First-principles data

BaSrFe2O6 [P4/mmm] was studied in r2SCAN+U, where its density of states at the Fermi level equals 0.14 per eV per atom. V$_{5}$MnSi$_{2}$ [P$\bar{4}$m2] was studied in r²SCAN (remark: metallic, and in good metals electrons carry most of the heat), where its bulk/shear modulus ratio equals 1.41, its longitudinal sound velocity v$_{L}$ equals 7.50 km s⁻¹, its shear sound velocity equals 4.52 km s⁻¹, its average speed of sound equals 5.00 km s⁻¹, its T$_{D}$ equals 643 K and its minimal lattice thermal conductivity (k$_{min}$) equals 1.7 W/(m·K). YFe$_{7}$Co$_{5}$ [Imm2] was studied in r²SCAN, where its density of states at the Fermi level equals 0.63 per eV per atom. Ca$_{2}$Cu$_{4}$AuAs$_{3}$ [P$\bar{4}$m2] was studied in r²SCAN, where its minimum Cu–As interatomic distance equals 2.32 Å, its minimum Cu–Au interatomic distance equals 2.53 Å and its minimum Ca–As interatomic distance equals 3.13 Å. Within r²SCAN, La$_{3}$Au$_{2}$Zn$_{4}$ [C2/m] is found to have a V/N of 23.1 Å3/atom. Ta2Ru5B2P [P4/mbm] was studied in r²SCAN, where its ħω_p (intraband, unscreened) equals 3.31 eV, its minimum unscreened ħω_p over polarizations equals 1.98 eV, its fraction of incident sunlight absorbed by an opaque specimen equals 47 %, its visible light transmittance of a 10 nm film equals 16 %, its spectral width of the hyperbolic regime equals 0.09 eV and its interband ε$_{2}$ averaged over 800–2500 nm equals 15. (H$_{3}$O)ClO$_{4}$ [P2$_{1}$/c] was studied in r2SCAN+rVV10, where its average net Bader charge per H atom equals 0.68 e, its average net Bader charge per Cl atom equals 3.32 e and its average net Bader charge per O atom equals -1.07 e. Within r²SCAN, Sc6Zn2CN [Fm-3m] is found to have an elastic shear modulus of 63.9 GPa, a Young modulus of 160 GPa, a Poisson ratio (ν) of 0.25, a crystallographic density D$_{x}$ of 4.04 g cm⁻³, a bulk modulus (K) of 106 GPa and a Ranganathan–Ostoja-Starzewski anisotropy index of 0.35. HgIn4Br4 [C2/m] was studied in r2SCAN+rVV10 shifted to the HSE06 gap, where its static refractive index n(0) equals 2.81, its ion-clamped dielectric constant equals 7.89, its real part of the complex refractive index at 589 nm equals 3.62, its birefringence in the long-wavelength limit equals 0.533, its birefringence Δn at 589 nm equals 1.600 and its direct absorption edge (α = 1 μm⁻¹) equals 1.62 eV. Within r2SCAN+U+rVV10, Na3Tl3MnCl8 [R-3m] is found to have a formation enthalpy of -1.60 eV atom⁻¹. MgV4Rh5 [P4/mmm] was studied in r²SCAN, where its V/N equals 13.9 Å3/atom. NiIr [C2/m] was studied in r²SCAN, where its elastic constant C$_{11}$ equals 393 GPa, its elastic constant C$_{12}$ equals 196 GPa, its elastic constant C$_{13}$ equals 206 GPa, its elastic constant C$_{22}$ equals 437 GPa, its elastic constant C$_{23}$ equals 205 GPa and its elastic constant C$_{33}$ equals 397 GPa. Within r²SCAN, Na$_{17}$Ba$_{14}$CaN$_{6}$ [P$\bar{1}$] is found to have a V/N of 41.3 Å3/atom. FrLaHgSe3 [Cmcm] was studied in r2SCAN+rVV10, where its energy above the convex hull equals 0.0 meV per atom, its crystallographic density D$_{x}$ equals 6.54 g cm⁻³ and its formation energy per atom including spin-orbit coupling equals -1.504 eV atom⁻¹. MgNi$_{15}$Sn$_{4}$ [P4/mmm] was studied in r²SCAN, where its magnetization M equals 0.12 Bohr magnetons per atom. BaSrNiGa [R3m] was studied in r2SCAN+rVV10, where its minimum Ni–Ga interatomic distance equals 2.47 Å, its minimum Sr–Ga interatomic distance equals 3.20 Å and its minimum Ba–Ni interatomic distance equals 3.30 Å.